| formula | symmetry | case | method | E_vac − EF [eV] |
|---|---|---|---|---|
| niobium molybdenum arsenide (NbMoAs2) | P-6m2, No. 187 | (11-20) facet, 7.9 Å thin film | GGA-PBEsol | 4.33 |